We ran DFT-r2SCAN on the CaCu5-type Ni₅Yb(101̄1) surface (outermost layer Ni, subsurface Ni and Ni) and found that its work function φ is 4.27 eV.
When the Au₂RhSc(001) surface [#123] (outermost layer a half-occupied layer of Au, subsurface ScRh) is calculated with DFT-r2SCAN, the work function φ is 4.49 eV.